First-principles data

an additional potassium atom in the amorphous W2C matrix (initially placed in the largest voids and relaxed, averaged over sites) was studied in PBEsol on r2SCAN geometries (remark: the same calculation in r2SCAN missed its lab check; a learned potential made the glass; an estimate, as the glass settled further at some sites; other atoms move most in some hops; single hops understate the barrier to diffusion), where its transition-state solution energy for the easiest hop, relative to bulk potassium equals 8.55 eV.

Within r²SCAN, F_i in a-In-Ga-Zn-O (In:Ga:Zn = 1:3:2) (remark: a learned potential made the glass; not checked against measurements; a lower hop is often missed; one hop doesn't show how mobile it is) is found to have a standard deviation over sites of the lowest single-hop barrier for F migration, charge -1 of 0.31 eV.

The Si_Ga-Al_Ga complex in gallium(III) nitride (charge +1, atom: Si with 4 N at 1.78 to 1.79 Å, part of the defect) was studied in PBEsol ΔSCF on r2SCAN geometries (remark: such values missed their lab check; the frozen core may make Si's shifts 10 to 20% too large), where its Si 2p binding energy minus that of silicon substituting for gallium in charge state +1 equals 0.02 eV.

An O atom (bonded to 2 Ga and 1 Zn; to 2 Ga and 2 Zn without the defect; 2.82 Å from the defect) at an O vacancy holding one H (charge -1; as H on metal; the missing O was bonded to 1 In, 1 Ga and 1 Zn; nearest metals Ga at 1.6 Å, Zn at 1.7 Å, In at 2.5 Å, Zn at 3.2 Å and Ga at 3.2 Å) in amorphous oxide with a metal composition of In:Ga:Zn = 1:2:1 was studied in HSE06 on r2SCAN geometries (remark: such values missed their lab check; a learned potential made the glass; metals trap two of the electrons, and in HSE06 such forms are almost never as stable as charge +1), where its C_Q (e²qQ/h) of ¹⁷O equals 4.76 MHz.

The band of the Si-H stretch of SiH bonded to Ge and two Si (one mode per cell) at the reacting site after the step SiH3Cl(g) → SiH2Cl* + H* (at the two atoms of one dimer (bare Si and bare Ge)) on clean Si(001)-(2×1) surface (lateral cell size 2.4 nm²) was studied in r2SCAN+rVV10 (remark: not checked against measurements; the product may have lower forms), where its infrared band strength per cell for out-of-plane polarisation equals 9.3 km/mol.

Within HSE06 on r2SCAN geometries, an In atom (with a share of the trapped electrons; neighbours O at 2.13, 2.22, 2.29 and 2.34 Å; nearest metal Zn at 2.55 Å; 1.93 Å from the defect) at an O vacancy with one H 4.0 Å away (charge -1; as H on metal; the missing O was bonded to 4 Zn; the metals nearest to the vacant site are In at 1.9 Å, Zn at 2.0 Å, Zn at 2.0 Å, Zn at 2.0 Å and In at 3.2 Å) in a-In-Zn-O (cation ratio In:Zn = 1:5) (remark: such values missed their lab check, which had only other elements; a learned potential made the glass; it may ionize in a larger cell; metals trap two of the electrons, and in HSE06 such forms are almost never as stable as charge +1) is found to have a ¹¹⁵In quadrupolar coupling constant C_Q of -401 MHz and a quadrupolar asymmetry of 0.47.

The band of the N-C stretch of CH3 bonded to N (mixed with the N-C stretch of CH2 bonded to C and N; one mode per cell) at the reacting site before the step O-H* + (O)2Hf(NEtMe)2* → (O)3Hf(NEtMe)* + HNEtMe (earlier: Hf(NEtMe)4 binds at O-H and loses NEtMe as HNEtMe, then the grafted group loses NEtMe as HNEtMe to another O-H) on SiO2 (amorphous, surface OH: 4.1 nm⁻²) (lateral cell size 1.5 nm²) was studied in r2SCAN+rVV10 (remark: one small patch, and a learned potential made the glass), where its bond length averaged over the stretching bonds equals 1.451 Å, its Cartesian spring constant between the bonded atoms along the internuclear axis equals 20.4 eV/Å² and its fraction of the band's vibrational character from the assigned motion equals 57 %.

Within r²SCAN, HfSi2 (Cmcm) (C49 structure, axes c < a < b, in shear on (010) along [100], other stresses relaxed) is found to have a bond distance r_Hf–Si (bond with the largest elongation, shear strain 0%) of 2.952 Å, a bond distance r_Hf–Si (bond with the largest elongation, shear strain 1.4%) of 2.978 Å, a bond distance r_Hf–Si (bond with the largest elongation, shear strain 3.5%) of 3.018 Å, a bond distance r_Hf–Si (bond with the largest elongation, shear strain 7%) of 3.094 Å, a bond distance r_Hf–Si (bond with the largest elongation, shear strain 10.5%) of 3.185 Å and a bond distance r_Hf–Si (bond with the largest elongation, shear strain 14%) of 3.291 Å.

Within rev-vdW-DF2 with spin-orbit coupling, a bilayer of HfSSe (S-Hf-Se from the bottom) on HfS2 in AbC BcA stacking (sites lettered from the bottom, anions in capitals, strained to a common lattice) (remark: not checked against measurements) is found to have a Γ-point valence band edge referenced to the upper vacuum level of -5.685 eV, a layer-projected weight of the valence band maximum (VBM) on layer 1 from the bottom of 0.00 %, a layer-projected weight of the valence band maximum (VBM) on layer 2 from the bottom of 100 %, a M-point conduction-band minimum (CBM) measured from the upper-surface vacuum level of -5.399 eV, a layer-projected weight of the conduction band minimum (CBM) on layer 1 from the bottom of 65 % and a layer-projected weight of the conduction band minimum (CBM) on layer 2 from the bottom of 35 %.

Within rev-vdW-DF2//r2SCAN+rVV10, the reaction Hf* + 4 F* + Sn(acac)2(g) → Hf vacancy + HfF3(acac)(g) + SnF(acac)(g) at a top Hf atom (originally bonded to 6 F) on HfF4 (-111) (lateral cell area of 1.78 nm²) (remark: r2SCAN+rVV10 missed its lab check on which materials etch) is found to have an overall ΔE per removed atom of 1.91 eV.

Si3H8 adsorbed on the Cp-precovered, Co/Si-terminated CoSi(100) surface (1.9 Cp/nm²) (simulation cell of 1.56 nm² in the surface plane) was studied in RPBE//rev-vdW-DF2 (remark: the same calculation in rev-vdW-DF2 missed its lab check on clean surfaces; an adsorbate has partly split; an adsorbed state may be short-lived; it may split as it lands), where its energy of adsorption (negative = exothermic) equals -1.34 eV.

Within r2SCAN+rVV10, a single W adatom on the Cu(111) surface whose outermost layer is one-quarter Ge (remark: the adatom is metastable, as it's lower once it enters or rearranges the surface; functionals disagree on its spin; the added element's arrangement is assumed) is found to have a ΔEex (exchange with a surface atom) of -2.826 eV.

the reaction cyclo[CCHCHCHCH]* → cyclo[CCCHCHCH]* + H* on Al/Cu-terminated θ-CuAl2(101) was studied in r2SCAN+rVV10//rev-vdW-DF2 (remark: the same calculation in rev-vdW-DF2 missed its lab check), where its activation energy from the adsorbed reactant equals 1.38 eV.

The reaction Ge-H* + InMe3 → Ge-InMe2* + CH4 (ligand exchange on a hydrogen-ended surface) on Ge(111) terminated by one H atom per outermost Ge atom (1.25 nm² slab cell) was studied in transition-state theory on HSE06-D3(BJ)//r2SCAN+rVV10 (remark: not checked against measurements), where its log10 of the reaction rate per free site in s⁻¹ from the gas at 1 Torr and 100 °C equals -5.8, its log10 of the reaction rate per free site in s⁻¹ from the gas at 1 Torr and 200 °C equals -4.6, its log10 of the reaction rate per free site in s⁻¹ from the gas at 1 Torr and 300 °C equals -3.7, its log10 of the reaction rate per free site in s⁻¹ from the gas at 1 Torr and 400 °C equals -3.1, its log k (base 10, s⁻¹) referenced to the adsorbed state, T = 100 °C equals -0.8 and its log k (base 10, s⁻¹) referenced to the adsorbed state, T = 200 °C equals 1.9.

Within ωB97X-D3(BJ), the gas-phase ligand exchange Ru(CH3)Cp(CO)2 + AlCl3 → RuCpCl(CO)2 + Al(CH3)Cl2 is found to have a molar reaction entropy ΔrS at T = 298 K and p = 1 bar of 22.6 J/(mol K) and a zero-point energy correction to the reaction enthalpy of -4.0 kJ mol⁻¹.

An O atom (bonded to 2 In, 1 Ga and 1 Zn; 2.53 Å from the defect) at an O vacancy holding one H (charge +1; as H on metal; the missing O was bonded to 3 In and 1 Ga; nearest metals Ga at 1.9 Å, In at 2.2 Å, In at 2.3 Å, In at 2.7 Å and Zn at 3.0 Å) in amorphous oxide with a metal composition of In:Ga:Zn = 3:1:2 was studied in HSE06 on r2SCAN geometries (remark: such values missed their lab check; a learned potential made the glass), where its C_Q (e²qQ/h) of ¹⁷O equals 4.40 MHz.

Within r2SCAN+rVV10, the pristine monoclinic WO3(001) slab after adding 2.8 HCl per nm² as adsorbate (lateral cell area of 1.08 nm²) (remark: from a provisional projection) is found to have an arithmetic mean of the Cl-W ICOHP over added Cl atoms bonded to 1 W of -4.20 eV and a mean ICOBI per Cl–W bond, added Cl with 1 W neighbors of 0.68.

Within ωB97M-V//ωB97X-D3(BJ), the gas-phase dissociative electron attachment e⁻ + CrCp(CO)2(NO) → CrCp(CO)2⁻ + NO (remark: not checked against measurements; the double hybrid and the other functionals disagree; a ground state's spin is unsure; spin-contaminated) is found to have a minimum energy thermochemically required for the reaction at 0 K of 1.17 eV.

Within HSE06, a complex of one oxygen vacancy and 2 fluorine atoms near the interface of Al2O3 on GaN(0001) (interface 2 between GaN (N face, (000-1)) and amorphous Al2O3, 1.1 Å into the Al2O3) (remark: one site in one model; shallow levels aren't counted) is found to have a stable charge state across the GaN band gap of 0.00 e.

Within r2SCAN ΔSCF on r2SCAN+rVV10 geometries, a Sn atom (in C2H7OSn; bonded to O and 2 C, and to O of the surface) of the adsorbed product of the step O-SnMe3* + H2O → O-SnMe2(OH)* + CH4 (earlier: SnMe4 binds at O-H and loses Me as CH4) on a-InGaZnO4 functionalized with OH at 6.9 groups/nm² (at a coverage of 0.86/nm²) (remark: not checked against measurements; one small patch, and a learned potential made the glass; the surface is metastable, as it has a lower form; the product may have lower forms) is found to have a core-level Sn 3d5/2 binding-energy shift (relative to Sn bonded to 4 C in gaseous SnMe4) of 0.55 eV, an initial-state part of the Sn 3d5/2 shift (relative to Sn bonded to 4 C in gaseous SnMe4) of 1.34 eV and a final-state (screening) part of the Sn 3d5/2 shift (relative to Sn bonded to 4 C in gaseous SnMe4) of -0.79 eV.

Within RPBE//rev-vdW-DF2, the reaction Hf(N(CH3)2)4(NH3)* → Hf(N(CH3)2)4(NH2)* + H* on Hf/N-terminated HfN(100) (remark: further bonds break past the saddle) is found to have an activation energy from the adsorbed reactant of 1.66 eV.

An ordered monolayer of the sulfonic acid C4H10O3S (R-SO3H → RSO3* + H*, R = butyl, H* on a surface anion) on clean wurtzite ZnO(10-10) slab (1-molecule cell, 2.98 molecules/nm²) was studied in optB88-vdW on rev-vdW-DF2 geometries (remark: not checked against measurements), where its SAM formation energy per molecule vs the unfunctionalized surface and gas-phase precursor (negative if exothermic) equals -3.35 eV.

gaseous AlCl2(hmds) (name: (bis(trimethylsilyl)amido)dichloroaluminium) was studied in r2SCAN-D4//ωB97X-D3(BJ) (remark: this method's mean absolute error is over its lab check's limit), where its vertical ionization potential equals 8.53 eV.

Within r2SCAN molecular dynamics, a recoiling Al atom in AlF3 (α-AlF3 structure, bonded to 6 F, 176-atom cell at 0 K, kicked about 3° off [10-10], 40° from pointing at a bonded neighbour, on a line that passes 1.1 Å from the F atom 1.4 Å ahead) (remark: not checked against measurements; a lower window of damage may have been missed; there may be one vacancy fewer) is found to have a threshold displacement energy for Frenkel pair formation (not necessarily involving the struck atom) of 77.5 eV.